Calculated properties

* orthorhombic Ba2CdHfO5 (No. 62): DFT (r2SCAN) ΔHf -2.88 eV per atom
* tetragonal Zr3Ru4Bi (No. 123): r2SCAN+rVV10 ΔHf -0.46 eV per atom
* trigonal YCu3P2 (No. 164): DFT (r2SCAN) ΔHf -0.65 eV per atom
* orthorhombic La2GaSe (No. 63): DFT (PBEsol) ΔHf -1.29 eV per atom
* cubic Zr3ON3 (No. 217): DFT (r2SCAN) ΔHf -2.17 eV per atom
* rhombohedral Ge24N31H (No. 160): DFT (r2SCAN) ΔHf 0.00 eV per atom
* La6ReO12 (R-3): DFT (r2SCAN) ΔHf -3.34 eV per atom
* AuZn3 (Pm-3n): DFT (r2SCAN) ΔHf -0.18 eV per atom [experiment: formation enthalpy = -93.8 kJ/mol (298 K)]
* trigonal Hf3HgB5H (No. 164): DFT (r2SCAN) ΔHf -0.84 eV per atom
* cubic YbCu2 (No. 227): DFT (r2SCAN) ΔHf -0.17 eV per atom
* tetragonal Ra9Sn4O17 (No. 82): DFT (r2SCAN) ΔHf -2.48 eV per atom
* rhombohedral V4Au2C3 (No. 166): DFT (r2SCAN) ΔHf -0.46 eV per atom
* triclinic Mg6VMn3Fe5H30 (No. 1): DFT (r2SCAN) ΔHf -0.22 eV per atom
* CuInSe2 (P2/m): r2SCAN+rVV10 ΔHf -0.46 eV per atom [experiment: CuInSe2 (I-42d): formation enthalpy = -200 kJ/mol]
* cubic KCaSb (No. 216): r2SCAN+rVV10 ΔHf -0.83 eV per atom
* monoclinic LiCuO2 (No. 11): r2SCAN+U+rVV10 ΔHf -1.22 eV per atom